GGA-PBEsol run on In₃Pd₂Ca₂, (110) slab, about 8 Å thick (on the ordered crystal's own axes), with Li for the outermost Ca finished: WF = 4.04 eV
HSE run on Zn₃Ir₃Mg₂(010) (Amm2, no. 38), 17.8 Å film finished: WF = 4.56 eV
MACE-MPA-0 (machine-learned potential) run on NiCo₂V (R3̄m, no. 166) finished: ΔEf = -0.18 eV/atom
HSE run on Zn₄SSe₂Te (Amm2, no. 38) finished: calculated largest energy gap near the Fermi level = 1.568 eV, calculated HOMO-LUMO energy gap ΔEHL = 1.568 eV
HSE run on AlInSc(112̄0) (P6̄m2, no. 187), 7.0 Å film (remark: doubtful) finished: mean density of states in a window of roughly ±0.2 eV centred on EF = 0.531 states/eV per atom
TM run on InPd(001) (P2₁3, no. 198), 7.8 Å film (remark: doubtful: it includes the strain energy of another functional's geometry) finished: surface energy γ = 1.27 J/m²
r²SCAN run on Ni₄PtCo₂Fe₇ (P2/m, no. 10), Cu_Co, 1 in 4 finished: mean density of states in a window of roughly ±0.4 eV centred on EF = 0.663 states/eV per atom, spin polarization near the Fermi level = -60.39 %, total spin moment per cell = 52.09 μ_B, maximum local spin moment = 3.068 μ_B
r²SCAN run on YB (R3̄m, no. 166), Yᵢ⁰, 28-atom cell finished: mean density of states in a window of roughly ±0.4 eV centred on EF = 0.592 states/eV per atom
r²SCAN run on Fe₃B₂(101) (P4/mbm, no. 127), 7.5 Å film finished: net spin moment = 1.46 μ_B/atom
r²SCAN+SOC run on InPt₂Y(100) (P2₁/m, no. 11), 10.5 Å film (remark: doubtful: it includes the strain energy of another functional's geometry) finished: surface energy γ = 0.94 J/m²
HSE run on Ti₅HfN₄O₆ (Cm, no. 8) finished: calculated largest energy gap near the Fermi level = 2.882 eV, calculated HOMO-LUMO energy gap ΔEHL = 2.882 eV
HSE06+D3 run on TaTe₄I (P1̄, no. 2), 2D form, 1 layer finished: E_vac − E_CBM = 4.50 eV
PET-OMat-S (machine-learned potential) run on AlB₂N₃ (Pm, no. 6), S_N (site 4 of 6), 1 in 36 finished: ΔE_sub = 2.26 eV
vdW-DF2 run on Zr2PtNi3Si4 (P-4m2) finished: mean density of states in a window of roughly ±0.4 eV centred on EF = 0.472 states/eV per atom
GGA-PBEsol run on ZnNi₄Y₂As₃ (P4̄m2, no. 115), V_As⁰ (4-fold site), 30-atom cell finished: mean density of states in a window of roughly ±0.4 eV centred on EF = 0.635 states/eV per atom
HSE run on ZnMgSiO₄ (Cm, no. 8), V_Si⁰ (site 2 of 2), 28-atom cell (remark: doubtful) finished: calculated largest energy gap near the Fermi level = 1.701 eV